First-principles data

MgTi2FeIr2Ga2 (P-4m2) by r2SCAN with spin–orbit coupling → orbital moments (spins along c, Fe) 0.075 μB, orbital moments (spins along a, Fe) 0.069 μB
La2AgCuO2Se2 (#115) by GW (G0W0@r2SCAN) → computed least direct gap 2.53 eV, computed band gap with spin-orbit coupling 2.46 eV, computed least direct gap with spin-orbit coupling 2.46 eV
FeBe5 (#216) by r2SCAN with spin–orbit coupling → magnetic anisotropy constant -0.042 MJ/m³, magnetic anisotropy energy -0.013 meV per magnetic atom
Ca5AuGa2 (#140) by DFT (r2SCAN) → field gradient Vzz (Au) -8.30 ×10²¹ V/m², field gradient's asymmetry (Au) 0.00, quadrupole coupling size (Au) 110 MHz, highest NQR line (Au) 54.9 MHz
Rb3NaCu2F9 (#164) by r2SCAN shifted to the HSE06 gap → direct absorption at 589 nm 11 per μm, efficiency of an ideal solar cell 0.5 μm thick by direct absorption 17.3 %
BaV8O21 (#2), lanthanum substitutional on barium, under the most favorable growth conditions for the defect by r2SCAN with HSE06 band edges (remark: further charges may be stable) → formation energy with Fermi level at valence band top (charge +1) -1.07 eV, formation energy with Fermi level at valence band top (charge 0) 1.30 eV
Ti2Ni2Ir2GaAl (#115) by DFT (r2SCAN) → quadrupole coupling size (Ir) 178 MHz, highest NQR line (Ir) 90.1 MHz
RbRhF6 (#148) by r2SCAN with spin–orbit coupling → orbital moments (spins along [1 −0.16 0.58], Rh) 0.138 μB, orbital moments (spins along [1 −0.16 0.58], F) 0.016 μB, orbital moments (spins along [0.60 1 0.01], Rh) 0.140 μB, orbital moments (spins along [0.60 1 0.01], F) 0.013 μB
Ag4Au (#12) by DFT (r2SCAN) → field gradient Vzz (Au) -5.53 ×10²¹ V/m², field gradient's asymmetry (Au) 0.09, quadrupole coupling size (Au) 73.2 MHz, highest NQR line (Au) 36.6 MHz
InGa3O6 (P-1), Fe on Ga's site, site 2i at 0.42 0.69 0.82, in the growth that favours it most by r2SCAN with HSE06 band edges → formation energy with Fermi level at valence band top (charge +1) -1.14 eV, formation energy with Fermi level at valence band top (charge 0) 0.22 eV
Eu2ZnVO2Se2 (#156) by r2SCAN+U → Neel temperature 168 K, mean field temperature 415 K, Curie Weiss temperature 44 K, magnon bandwidth 139 meV
Y2Au (#36) by DFT (r2SCAN) → field gradient Vzz (Au) 19.7 ×10²¹ V/m², field gradient's asymmetry (Au) 0.68, quadrupole coupling size (Au) 260 MHz, highest NQR line (Au) 140 MHz